Calculated properties

HSE06 on r²SCAN geometries run on amorphous In-Ga-Zn-O (In:Ga:Zn = 1:4:1), Ga atom (bonded to 4 O; 3.14 Å from the defect) at an O vacancy (charge +2; the missing O was bonded to 2 In and 1 Ga; nearest metals Ga at 2.2 Å, In at 2.5 Å, In at 2.6 Å, Ga at 3.1 Å and In at 3.4 Å) (remark: such values missed their lab check; a learned potential made the glass) finished: quadrupole interaction constant C_Q of the ⁷¹Ga nucleus = 29.6 MHz
HSE06 on r²SCAN geometries run on amorphous In-Ga-O with In:Ga = 1:1, Ga atom (bonded to 4 O; 3.50 Å from the defect) at an O vacancy (charge +2; the missing O was bonded to 1 In and 2 Ga; nearest metals Ga at 1.9 Å, In at 2.5 Å, Ga at 2.7 Å, In at 3.4 Å and Ga at 3.5 Å) (remark: such values missed their lab check; a learned potential made the glass; includes a lasting rearrangement of the glass; the sign means little, as η is near 1) finished: quadrupole interaction constant C_Q of the ⁷¹Ga nucleus = -12.6 MHz
LAK on r²SCAN geometries run on amorphous-phase Ga2O3, Ga atom (bonded to 4 O; 3.70 Å from the defect) at an O vacancy (charge 0; the missing O was bonded to 3 Ga; nearest metals Ga at 1.7 Å, Ga at 1.9 Å, Ga at 3.1 Å, Ga at 3.2 Å and Ga at 3.7 Å) (remark: such values missed their lab check; a learned potential made the glass; includes a lasting rearrangement of the glass; the sign means little, as η is near 1) finished: quadrupole interaction constant C_Q of the ⁷¹Ga nucleus = 17.7 MHz
DFT-r2SCAN run on amorphous In-Ga-O with In:Ga = 1:5, Ga atom (bonded to 4 O; to 5 O without the defect; 2.30 Å from the defect) at an O vacancy holding one H (charge +1; as H on metal; the missing O was bonded to 3 Ga; nearest metals Ga at 1.9 Å, Ga at 2.1 Å, Ga at 2.3 Å, In at 3.0 Å and Ga at 3.4 Å) (remark: such values missed their lab check; a learned potential made the glass) finished: quadrupole interaction constant C_Q of the ⁷¹Ga nucleus = 22.9 MHz, quadrupolar asymmetry parameter ηQ = 0.27
HSE06 on r²SCAN geometries run on amorphous Ga-Zn oxide (Ga:Zn = 5:1), Ga atom (bonded to 5 O at 1.88 to 2.12 Å), defect-free, quenched sample 2 (remark: such values missed their lab check; a learned potential made the glass) finished: quadrupole interaction constant C_Q of the ⁷¹Ga nucleus = 11.4 MHz
LAK on r²SCAN geometries run on amorphous-phase InGaZnO4, Ga atom (bonded to 4 O; to 5 O without the defect; 2.88 Å from the defect) at interstitial H (charge -1; as a hydroxyl; nearest metals Zn at 2.2 Å, Zn at 2.4 Å, In at 2.8 Å, Ga at 2.9 Å and Zn at 3.1 Å) (remark: such values missed their lab check; a learned potential made the glass; metals trap two of the electrons, and in HSE06 such forms are almost never as stable as charge +1; includes a lasting rearrangement of the glass) finished: quadrupole interaction constant C_Q of the ⁷¹Ga nucleus = 5.7 MHz
r²SCAN with semicore states run on amorphous In-Ga-Zn-O (In:Ga:Zn = 2:2:1), Ga atom (bonded to 4 O at 1.83 to 1.88 Å), quenched sample no. 6, free of defects (remark: such values missed their lab check; a learned potential made the glass) finished: quadrupole interaction constant C_Q of the ⁷¹Ga nucleus = -13.7 MHz
HSE06 on r²SCAN geometries run on amorphous Ga-Zn-O with Ga:Zn = 1:1, Ga atom (bonded to 4 O at 1.79 to 1.89 Å), quenched sample no. 1, free of defects (remark: such values missed their lab check; a learned potential made the glass; the sign means little, as η is near 1) finished: quadrupole interaction constant C_Q of the ⁷¹Ga nucleus = -20.2 MHz
LAK on r²SCAN geometries run on amorphous In-Ga-Zn-O (In:Ga:Zn = 1:2:1), Ga atom (bonded to 4 O; to 5 O without the defect; 3.61 Å from the defect) at interstitial H (charge -1; as H on metal; nearest metals Ga at 1.7 Å, Zn at 1.7 Å, Ga at 2.5 Å, Zn at 2.7 Å and Ga at 3.0 Å) (remark: such values missed their lab check; a learned potential made the glass; usually not the lowest form at this charge; includes a lasting rearrangement of the glass) finished: quadrupole interaction constant C_Q of the ⁷¹Ga nucleus = -15.2 MHz
LAK on r²SCAN geometries run on amorphous In-Ga-Zn-O (In:Ga:Zn = 4:1:1), Ga atom (bonded to 4 O at 1.80 to 1.89 Å), quenched sample no. 1, free of defects (remark: such values missed their lab check; a learned potential made the glass) finished: quadrupole interaction constant C_Q of the ⁷¹Ga nucleus = 20.1 MHz
r²SCAN with semicore states run on amorphous In-Ga-Zn-O (In:Ga:Zn = 2:3:1), Ga atom (bonded to 4 O at 1.84 to 1.92 Å), quenched sample no. 1, free of defects (remark: such values missed their lab check; a learned potential made the glass) finished: quadrupole interaction constant C_Q of the ⁷¹Ga nucleus = -13.6 MHz
LAK on r²SCAN geometries run on amorphous In-Ga-Zn-O (In:Ga:Zn = 1:3:2), Ga atom (bonded to 4 O at 1.82 to 1.93 Å), quenched sample no. 4, free of defects (remark: such values missed their lab check; a learned potential made the glass) finished: quadrupole interaction constant C_Q of the ⁷¹Ga nucleus = 19.9 MHz
DFT-r2SCAN run on amorphous In-Ga-Zn oxide (In:Ga:Zn = 1:1:4), Ga atom (with a share of the trapped electrons; neighbours O at 1.84, 1.96 and 2.08 Å; nearest metal Zn at 2.41 Å; 2.56 Å from the defect) at interstitial H (charge -1; as a hydroxyl; nearest metals Zn at 2.2 Å, Zn at 2.4 Å, Zn at 2.4 Å, Ga at 2.6 Å and In at 2.9 Å) (remark: such values missed their lab check; a learned potential made the glass; it may ionize in a larger cell; metals trap two of the electrons, and in HSE06 such forms are almost never as stable as charge +1) finished: quadrupole interaction constant C_Q of the ⁷¹Ga nucleus = -35.9 MHz, quadrupolar asymmetry parameter ηQ = 0.56
DFT-r2SCAN run on amorphous In-Ga-Zn-O (In:Ga:Zn = 3:1:1), Ga atom (bonded to 5 O; 3.28 Å from the defect) at an O vacancy holding one H (charge +1; as H on metal; the missing O was bonded to 3 In; nearest metals In at 2.1 Å, In at 2.1 Å, In at 2.1 Å, Ga at 3.5 Å and In at 3.8 Å) (remark: such values missed their lab check; a learned potential made the glass) finished: quadrupole interaction constant C_Q of the ⁷¹Ga nucleus = 16.2 MHz, quadrupolar asymmetry parameter ηQ = 0.87
DFT-r2SCAN run on amorphous In-Ga-Zn-O (In:Ga:Zn = 2:1:1), Ga atom (bonded to 4 O; to 5 O without the defect; 3.64 Å from the defect) at interstitial H (charge -1; as a hydroxyl; nearest metals Ga at 2.4 Å, Ga at 2.7 Å, In at 2.7 Å, Ga at 2.8 Å and Ga at 3.1 Å) (remark: such values missed their lab check; a learned potential made the glass; the structure isn't a minimum in HSE06; it may ionize in a larger cell; metals trap two of the electrons, and in HSE06 such forms are almost never as stable as charge +1) finished: quadrupole interaction constant C_Q of the ⁷¹Ga nucleus = 20.0 MHz, quadrupolar asymmetry parameter ηQ = 0.41
DFT-r2SCAN run on amorphous Ga-Zn oxide (Ga:Zn = 1:5), Ga atom (bonded to 4 O; 3.69 Å from the defect) at interstitial H (charge -1; as H on metal; nearest metals Zn at 1.6 Å, Zn at 1.7 Å, Zn at 2.2 Å, Zn at 2.8 Å and Zn at 3.2 Å) (remark: such values missed their lab check; a learned potential made the glass; usually not the lowest form at this charge; includes a lasting rearrangement of the glass) finished: quadrupole interaction constant C_Q of the ⁷¹Ga nucleus = 17.7 MHz, quadrupolar asymmetry parameter ηQ = 0.44
HSE06 on r²SCAN geometries run on amorphous In-Ga-Zn-O (In:Ga:Zn = 4:2:3), Ga atom (bonded to 5 O; 3.55 Å from the defect) at an O vacancy (charge +2; the missing O was bonded to 2 In and 2 Ga; nearest metals Ga at 2.3 Å, In at 2.3 Å, Ga at 2.6 Å, In at 2.6 Å and In at 3.4 Å) (remark: such values missed their lab check; a learned potential made the glass) finished: quadrupole interaction constant C_Q of the ⁷¹Ga nucleus = -22.7 MHz